Simulation summary

HfSbTe4 in C2/m, #12 | r2SCAN+D3(BJ) | atomic volume 31.9 A^3/atom
TaFe3 in Pm-3m | MACE-MPA-0 (machine-learned potential) | atomic volume 12.6 A^3/atom
LaAgSeTe in R-3m, #166 | GGA-PBEsol | effective mass of electrons 0.35 m0
Rh5Ag3 in Pmm2 | MACE-MPA-0 (machine-learned potential) | lowest optical-branch frequency at the BZ center (negative for an imaginary mode) 52.53 1/cm
ZrS2I2 in P-1, #2, +1.5% biaxial strain in (001), no Poisson relaxation | HSE06+D3 | calculated band gap 2.15 eV
In2AsSb2P5 in I-4m2, #119 | PET-OMat-S (machine-learned potential) (remark: doubtful: it relaxed to a cell whose proportions differ from the given one's by over 8%) | elastic tensor component C11 56.74 GPa | elastic tensor component C12 92.92 GPa | elastic tensor component C13 32.10 GPa | elastic tensor component C33 29.26 GPa | elastic tensor component C44 -41.49 GPa
CaCuF6 in R-3, #148 | SevenNet-0 (machine-learned potential) | atomic volume 13.8 A^3/atom
Lu2C2N4O in C2/c, on the lattice of La2C2N4O | HSE | calculated minimum vertical band gap 4.593 eV
TaWMo3 in Cm, #8, -3.6% biaxial strain in (001), no Poisson relaxation | GGA-PBEsol | N(E) within ~0.2 eV of E_F 0.449 states/eV per atom | strain energy E_s 88.57 meV/atom | average in-plane normal stress (+ tensile, − compressive) -26.81 GPa
In4GaSb5 in I-4, +2.25% shear strain between [001] and [100] | CHGNet 0.3.0+D3(BJ) (machine-learned potential) | strain energy E_s -1.144 meV/atom | shear component of the stress tensor -0.017 GPa
Ge3SSe3Te2 in P3m1, #156, -2.4% biaxial strain parallel to (0001) | HSE06+D3(BJ) | N(E) within ~0.2 eV of E_F 0.389 states/eV per atom
wolframite-type gallium tantalate, +1% biaxial strain parallel to (001) | r²SCAN | strain energy E_s 2.464 meV/atom | average in-plane normal stress (+ tensile, − compressive) 3.656 GPa